{"formula": "ordered Mg0.5Zn0.5Se", "sg": "Cm, #8", "xc": "DFT (PBEsol)", "K0 [GPa]": 55}
{"formula": "RuMoCSi", "sg": "P3m1", "xc": "MACE-MPA-0 (machine-learned potential)", "K0 [GPa]": 214}
{"formula": "CsCl-type TaW", "xc": "PET-OMAD-S (machine-learned potential)", "K0 [GPa]": 232}
{"formula": "B1 rubidium fluoride", "observed": "bulk modulus 26.2 GPa (NaCl structure, 298 K, adiabatic)", "xc": "DFT (PBE)", "K0 [GPa]": 25}